compound  case  theory  remark  result
hexagonal La$_2$O$_3$(0001), initially bare, with 3.3 O per nm² each replaced by 2 F  A = 1.20 nm² per surface cell  HSE06//r2SCAN+rVV10  a rebuilt layer, which a real surface needn't reach  valence band maximum of the slab's upper half relative to vacuum -6.01 eV; LUMO energy of the top half of the slab with respect to the vacuum level -1.35 eV
monoclinic Hf$_{0.5}$Zr$_{0.5}$O$_2$ (P21/c) alloyed with Ba and W at 6.25% and 6.25% of the metal sites, respectively  relaxed lattice parameters and positions (zero stress), one Hf$_{14}$Zr$_{14}$Ba$_2$W$_2$O$_{64}$ SQS, no configurational averaging  r2SCAN+rVV10  not checked against measurements  ΔE vs. Pca2_1 -21.0 meV per formula unit